Calculated properties

PBEsol predicts that Zr2Co2Al in P4/mbm has a N(E) within ~0.2 eV of E_F of 0.978 states/eV per atom, a Hill-averaged shear modulus G_H of 51.50 GPa, a modulus of elasticity (Hill average) of 139.0 GPa, an elastic modulus C11 of 206.6 GPa, an elastic modulus C12 of 122.1 GPa and an elastic modulus C13 of 134.0 GPa. r2SCAN+D3(BJ) predicts that the (11-20) surface of Hf2TiNbN4 in R3m (6.2 Å film) has a N(E) within ~0.2 eV of E_F of 0.396 states/eV per atom. PBEsol predicts that the tetragonal Ba4SnP (101) surface in P4/mmm, tetragonal (4.6 Å film) has a N(E) within ~0.2 eV of E_F of 1.204 states/eV per atom. HSE12s+SOC gives a (100)-oriented film of SrPd4Si4 (about 8 Å thick (on the ordered crystal's own axes)) a N(E) within ~0.2 eV of E_F of 0.189 states/eV per atom. HSE06 predicts that the tetragonal CaMgLa2 (110) surface in P4/mmm, tetragonal (5.7 Å film) (remark: doubtful) has a N(E) within ~0.2 eV of E_F of 0.747 states/eV per atom. r2SCAN predicts that tetragonal TiTa2NbC4 in P4/mmm, tetragonal (remark: doubtful) has a N(E) within ~0.2 eV of E_F of 0.331 states/eV per atom. r2SCAN+D3(BJ)+SOC predicts that the hexagonal La2PdAgGe2 (11-20) surface in P-6m2, hexagonal (6.6 Å film) has a N(E) within ~0.2 eV of E_F of 0.790 states/eV per atom. r2SCAN+rVV10+SOC gives a 2D sheet of monoclinic Hf2ZrNbS8 in Pm, monoclinic (2 layers) a N(E) within ~0.2 eV of E_F of 0.330 states/eV per atom.